ordered Cd₀.₃₇₅Hg₀.₆₂₅Se [Pm, no. 6], In at the Cd position (site 1 of 3), sublattice concentration 1/6; MS1 (remark: doubtful: it includes the strain energy of another functional's geometry); substitution energy 0.38 eV
MoN2 [P-6m2], Se substituting for N, 1 in 36; r2SCAN+SOC; substitution energy 5.12 eV
SrAgCu2Sb2 [P-3m1], In substituting for Sb, 1 in 8; HSE; substitution energy 0.47 eV
face-centered cubic gold, substitutional Hf, sublattice concentration 1/27; HSE (remark: doubtful); substitution energy -1.37 eV
MnCo₂CSn [P4/mmm, no. 123], Ni at the Co position, sublattice concentration 1/12; HSE (remark: doubtful: it includes the strain energy of another functional's geometry); substitution energy -0.43 eV
distrontium copper trioxide (Sr₂CuO₃) [Immm, no. 71], Si at the Cu position, sublattice concentration 1/5; HSE (remark: doubtful: it includes the strain energy of another functional's geometry); substitution energy -3.81 eV
HfSn₃O₈ [P2, no. 3], N at the O position (site 4 of 4), sublattice concentration 1/16; SevenNet-l3i5 (machine-learned potential); substitution energy 4.50 eV
V₆W₅Mo [C2/m, no. 12], Ta at the W position (site 2 of 3), sublattice concentration 1/10; HSE (remark: doubtful: it includes the strain energy of another functional's geometry); substitution energy 0.27 eV